First-principles data

CCSD(T)//ωB97X-D3(BJ) gives the gas-phase dissociative ionization e⁻ + GeH3(SiMe3) → GeH3 + SiMe3⁺ + 2 e⁻ (remark: not checked against measurements) a minimum energy thermochemically required for the reaction at 0 K of 9.52 eV.
RPBE//r2SCAN+rVV10 predicts that the reaction HF(g) → HF(surface, split or whole) on β-Si3N4(0001) with 6.0 F and 6.0 NH per nm², after adsorbing 0.7 HF per nm² (1.50 nm² cell) (remark: not checked against measurements) has an average reaction energy from zero to this coverage of -0.03 eV.
r2SCAN+rVV10 gives a shorted capacitor of tetragonal (P4mm) PbZr0.5Ti0.5O3 (001) between Pt(001) electrodes (17 cation planes thick, ending in (Zr,Ti)O2, ordered alloy, fcc Pt strained to fit the film, abrupt single-domain model, planes counted from the interface that the polarization points away from) (remark: not checked against measurements) a mean net Bader charge on the cations of cation layer 7 of 2.46 e, a mean net Bader charge on the cations of cation layer 8 of 1.40 e, a mean net Bader charge on the cations of cation layer 9 of 2.46 e, a mean net Bader charge on the cations of cation layer 10 of 1.40 e, a mean net Bader charge on the cations of cation layer 11 of 2.46 e and a mean net Bader charge on the cations of cation layer 12 of 1.40 e.
DLPNO-CCSD(T)/CBS//B3LYP-D4 plus ωB97M-V/SMD solvation gives the reaction of H2O with Zr(OH)3(NH2) in water to give NH3 and Zr(OH)4 (1 M in pure H2O, no dissociation, no explicit solvent waters) (remark: checked against only a few measurements) a Gibbs free energy change for the reaction at 25 °C of -44.3 kJ mol⁻¹.
r2SCAN+rVV10 gives the etch step (*O)2SiF2 + HF(g) → (*O)SiF3 + *OH (HF breaking the Si-O back bond) on a-SiO2 with a surface fluorine concentration of 4.1 at./nm² (reacting Si: initial d(Si-F) = 1.56, 1.58 Å, d(Si-O) = 1.60, 1.61 Å, 1.61 Å bond broken, 1.45 nm² supercell) (remark: one patch of a glass that a learned potential made; one site of one small amorphous model; the surface is metastable, as it has a lower form) a change in the slab's outward dipole per simulation cell on going from the unreacted surface to the saddle point of 0.09 e Å and a change in outward dipole moment per cell from the initial surface to the adsorbed products of 0.10 e Å.
r2SCAN-D4/SMD//B3LYP-D4 predicts that the aqueous cleavage of the Si-N bond of Si(NH2)2F-NHSiH3 (a cluster model of silicon nitride) by water (4 further explicit waters, in pure water, associative path) (remark: this method missed its lab check) has a Gibbs free energy of association of the separated reactants into the reactant complex at 25 °C of 12.2 kJ mol⁻¹, a relative Gibbs energy of TS1 (Si-O formation, 25 °C, separated reactants taken as zero) of 34.8 kJ mol⁻¹, a Gibbs free energy of the first intermediate (adduct) relative to the separated reactants at 25 °C of 23.1 kJ mol⁻¹, a Gibbs free energy change from the separated reactants to the second intermediate, an adduct, at 25 °C of 39.0 kJ mol⁻¹, an Int3 adduct free energy vs. free reactants (25 °C) of -29.6 kJ mol⁻¹ and a ΔG(TS4) vs. separated reactants (H transfer, 25 °C) of 15.3 kJ mol⁻¹.
r2SCAN on r2SCAN+rVV10 geometries predicts that reacted SiH2 (split into SiH (on Ir and O) and H (on Ir)) on p(2×2)-O/Ir(111) (0.25 ML, fcc hollow) (adsorption density 0.98 nm⁻²) (remark: other products may be lower) has a work function with the adsorbate present of 5.80 eV.
r2SCAN+rVV10 on rev-vdW-DF2 geometries gives an ordered monolayer of the amine C4H11N (R-NH2 → RNH2*, R = butyl) on bare Co(0001) (5.44 molecules per nm², 2 per cell) (remark: this kind of calculation missed its lab check; such changes were mostly too negative) a Φ_coated − Φ_uncoated of -3.28 eV.
DFT (r2SCAN) gives C54 TiSi2 in Fddd (a < b < c axis setting) (remark: not checked against measurements) a (ħω_p,a)² of 29.8 eV², a square of the intraband plasma energy along the b axis of 29.5 eV² and a (ħω_p,c)² of 25.8 eV².
ωB97X-D3(BJ) gives the gas-phase reaction of Ru(CO)3 with HI giving the oxidative-addition product RuHI(CO)3 an entropy of reaction at 298 K and 1 bar of -152.4 J/(mol K) and a ZPE correction to ΔH_rxn of 12.8 kJ mol⁻¹.
HSE06 on r2SCAN geometries gives an O atom (bonded to 4 In at 2.14 to 2.35 Å) in amorphous InGaZnO_x (In/Ga/Zn molar ratio 3/1/1) (melt-quench model no. 3, without defects) (remark: such values missed their lab check; a learned potential made the glass; the sign means little, as η is near 1) a C_Q(¹⁷O) of -2.95 MHz.
r2SCAN+rVV10 predicts that Al on Sb's site in rhombohedral Sb2Te3 in R-3m has a minimum Al–Te interatomic distance in charge state 0 of 2.80 angstrom and an off-centre displacement of the Al atom at charge 0 of 0.19 angstrom.
r2SCAN ΔSCF on r2SCAN+rVV10 geometries predicts that a C atom (in C5O5W; bonded to O and W; one of 3 alike) of reacted W(CO)6 (split into C5O5W (on Cu) and CO (on Cu)) on bare Cu(111) (coverage 1.14 per nm²) (remark: its lab check passed, but had no case like this; other products may be lower) has a C 1s core-electron binding energy (CEBE) from EF on a scale anchored to one measured line of 286.02 eV.
DFT (PBEsol) gives B2 RuSc in Pm-3m (DFT-r2SCAN optimised crystal structure) a Sharvin conductance per unit area through the (001) plane of 1.10 ×10¹⁵ S/m², a Sharvin conductance per unit area through the (110) plane of 1.23 ×10¹⁵ S/m² and a Sharvin conductance per unit area through the (111) plane of 1.27 ×10¹⁵ S/m².
scalar-relativistic r2SCAN predicts that a single gas-phase pair of neutral Cl and Ca atoms (classical trajectories on the repulsive branch of the lowest potential curve found, Ca impinging on stationary Cl, laboratory impact energy) (remark: not checked against measurements) has a nuclear stopping cross-section Sn(E) at E = 213 eV of 371 eV Å², a nuclear stopping cross-section Sn(E) at E = 639 eV of 638 eV Å², a nuclear stopping cross-section Sn(E) at E = 2131 eV of 955 eV Å² and a nuclear stopping cross-section Sn(E) at E = 6392 eV of 1240 eV Å².
HSE06 on r2SCAN geometries gives an O atom (bonded to 2 Ga and 2 Zn at 1.89 to 2.32 Å) in amorphous InGaZnO_x (In/Ga/Zn molar ratio 1/2/1) (melt-quench model no. 4, without defects) (remark: such values missed their lab check; a learned potential made the glass) a C_Q(¹⁷O) of 3.02 MHz.
RPBE on rescaled rev-vdW-DF2 geometries gives Si in place of one Al atom in the top plane of the Al/Co-terminated CoAl(110) surface (remark: the same calculation in rev-vdW-DF2 missed its lab check on pure metals) an E_sub (Si replacing Al, solid Si and Al as references) of -0.32 eV and an E_segr from a like site at 4.1 Å depth to this site (negative if exothermic) of -0.27 eV.
rev-vdW-DF2 gives an ordered monolayer of the alkyne C10H18 (R-C≡CH → RCC* + ½ H2, R = octyl) on bare Mo(110) substrate (1-molecule cell, 4.77 molecules/nm²) (remark: this kind of calculation missed its lab check; such changes were mostly too negative) a Φ_coated − Φ_uncoated of -0.91 eV.
r2SCAN+rVV10 gives the reaction Ti* + CH3OH(g) → Ti(OCH3)* + H* (on O) at a top Ti atom (originally bonded to 5 O) on bare rutile-phase TiO2(110) slab (1.15 nm^2 surface supercell) (remark: not checked against measurements; sensitive to the slab's thickness) a ΔE_rxn for the ligand-uptake step of -1.53 eV.
HSE06-D3(BJ)//r2SCAN+rVV10 gives the etch step (*Ge)(*Si)SiCl2 + HCl(g) → (*Si)SiCl3 + *GeH (HCl breaking the Si-Ge back bond; once the site has reacted with 1 Cl2) on 2×1-reconstructed Si0.5Ge0.5(100) surface, one Cl per dimer atom (1.22 nm^2 surface supercell) (remark: r2SCAN+rVV10 missed its lab check on barriers; a lower path may exist; includes the strain of a crowded layer; one random arrangement of the alloy; other bonds change too) a reverse activation barrier, Ea,rev of 1.18 eV.
rev-vdW-DF2 predicts that 2,2,6,6-tetramethyl-3,5-heptanedione (enol) adsorbed on bare TiN(100) (intact molecule, surface coverage 0.56 nm^-2) has a shortest bond length between an O atom of the adsorbate and an Ti atom of the surface of 2.02 angstrom.
scalar-relativistic Hartree-Fock gives a single gas-phase pair of neutral N and Pb atoms (lowest state found, E(AB) − E(A) − E(B)) (remark: not checked against measurements) a pair potential V(r) at r = 0.2 Å of 9046.7 eV, a pair potential V(r) at r = 0.25 Å of 5640.5 eV, a pair potential V(r) at r = 0.3 Å of 3674.3 eV, a pair potential V(r) at r = 0.35 Å of 2482.3 eV, a pair potential V(r) at r = 0.4 Å of 1743.0 eV and a pair potential V(r) at r = 0.45 Å of 1261.0 eV.
r2SCAN-D4//ωB97X-D3(BJ) gives the gas-phase dissociative electron attachment e⁻ + Ga(MeCp) → Ga + MeCp⁻ (remark: not checked against measurements) a minimum energy thermochemically required for the reaction at 0 K of 1.96 eV.
r2SCAN+rVV10 predicts that wurtzite GaN with 12.5% Ca and 12.5% Zr on the cation sublattice (stress-free, Ga36Ca6Zr6N48 SQS supercell, one configuration) (remark: not checked against measurements) has an a of 3.316 angstrom and a lattice parameter c of 5.248 angstrom.